HSE gives LaWO₄Br (P-1, triclinic) a computed least direct gap of 4.16 eV.
HSE predicts that Li₃BaCuSe₃ (Pmma, orthorhombic) has a computed least direct gap of 1.90 eV.
HSE gives LiPrNiSn (F-43m, cubic) (remark: 4f levels left out) a computed least direct gap of 1.10 eV.
HSE gives S2Br2 (Aea2) a computed least direct gap of 3.08 eV.